Formula  Space group  Case  Functional  Remark  Surface energy γ [J m⁻²]  lab value
trigonal Ga₃ScAl₂N₆  P31m  (101̄0) face, 14.6 Å thick film  PET-OMat-S (machine-learned potential)  -  1.9  -
orthorhombic NiCu₂  Immm  (1 0 0) face, 6.2 Å thick film  PET-OMat-S (machine-learned potential)  -  2.0  -
NaTl  Pm-3m  (110) surface, 8.1 Å film  PBE+D3(BJ)  doubtful: it includes the strain energy of another functional's geometry  0.5  -
rhombohedral CoAg  R3̄m  (101̄0) face, 3.9 Å thick film  PET-OMat-S (machine-learned potential)  -  1.1  -
orthorhombic VCoSi  Pnma  (1 0 0) face, 6.0 Å thick film  PBE  -  3.1  -
alpha-Ti  P63/mmc  (10-10) surface, 7.6 Å film  PBEsol  doubtful: it includes the strain energy of another functional's geometry  2.2  Ti (P63/mmc): mean surface energy = 1.7 J/m²
trigonal Li₂SnN₂  P3̄m1  (101̄1) face, 7.6 Å thick film  PBE  -  0.7  -
orthorhombic tridymite (SiO₂)  C222₁  (1 1 0) face, 13.2 Å thick film  LDA  doubtful: it includes the strain energy of another functional's geometry  2.0  SiO2 (amorphous): mean surface energy = 0.27 J/m² (surface enthalpy)
monoclinic ordered CdSe₀.₄Te₀.₆  Cm  (0 1 0) face, 6.9 Å thick film  LDA  doubtful: it includes the strain energy of another functional's geometry  0.4  -
trigonal Ge₄Si₃C  P3m1  (112̄0) face, 7.5 Å thick film  PET-OMat-S (machine-learned potential)  -  0.6  -
tetragonal WSi₂  I4/mmm  (0 0 1) face, 11.7 Å thick film  PET-OMAD-S (machine-learned potential)  -  2.5  -
TiO₂-II  Pbcn  (0 1 0) face, 8.2 Å thick film  MACE-MPA-0 (machine-learned potential)  -  0.7  TiO2 (rutile, P42/mnm): mean surface energy = 2.2 J/m² (calorimetry)
antiferrodistortive SrTiO₃  -  (1 0 0) face, 11.1 Å thick film  PBE  -  0.9  -
Al  Fm-3m  (110) surface, 8.5 Å film  PBE  doubtful: it includes the strain energy of another functional's geometry  1.0  Al (Fm-3m): mean surface energy = 0.98 J/m²
In2AlPSb2  Cm  (010) surface, 8.8 Å film  PBE+D3(BJ)  doubtful: it includes the strain energy of another functional's geometry  0.6  -
In3PSb2  Imm2  (010) surface, 13.4 Å film  PBE+D3(BJ)  doubtful: it includes the strain energy of another functional's geometry  0.5  -
double perovskite Sr₂ZnWO₆  P2₁/c  (0 1 0) face, 5.7 Å thick film  PBE  -  0.8  -
tetragonal Mn₂CoNi  P4/mmm  (1 1 0) face, 4.0 Å thick film  PET-OMat-S (machine-learned potential)  -  2.1  -
tetragonal PdAu₂  I4/mmm  (0 0 1) face, 12.1 Å thick film  WC  doubtful: it includes the strain energy of another functional's geometry  1.5  -
K3SbS4  I-43m  (001) surface, 15.3 Å film  PBEsol  -  0.2  -
In2AlNSb2  I-4m2  (100) surface, 8.2 Å film  PET-OMAD-S (machine-learned potential)  -  0.4  -
orthorhombic VNbO₄  Imm2  (1 0 0) face, 7.9 Å thick film  RPBE  doubtful: it includes the strain energy of another functional's geometry  0.3  -
trigonal GaVGe₂  P3m1  (112̄0) face, 6.2 Å thick film  PBE  doubtful: it includes the strain energy of another functional's geometry  0.6  -
In3AlGaP5  Cm  (010) surface, 4.0 Å film  PET-OMat-S (machine-learned potential)  -  0.5  -
orthorhombic Pb₄SnS₅  Immm  (0 1 0) face, 5.8 Å thick film  r²SCAN  -  0.1  -
orthorhombic MnFe₂Co  Imm2  (0 1 0) face, 6.0 Å thick film  MEAM (force field)  -  2.1  -
trigonal Mn₃FeTe₄  P3̄m1  (101̄0) face, 7.1 Å thick film  PBEsol  -  0.7  -
beta-Si3N4  P63/m  (0001) surface, 4.4 Å film  PET-MAD-S 1.6 (machine-learned potential)  -  3.1  Si3N4 (phase not stated): mean surface energy = 1.8 J/m² (powder, clean, not oxidised)
wurtzite ZnSe  P63mc  (11-20) surface, 8.1 Å film  PBE  -  0.3  ZnSe (F-43m): surface energy = 0.6 J/m² ((110) face, fracture energy, fracture experiments)
NbSiC2  R3m  (11-20) surface, 6.4 Å film  AM05  doubtful: it includes the strain energy of another functional's geometry  1.9  -
L10 PdAu  -  (1 1 0) face, 10.0 Å thick film  LDA  -  2.0  -
monoclinic AgAl₅  C2/m  (1 0 0) face, 14.0 Å thick film  MACE-MPA-0 (machine-learned potential)  -  0.7  -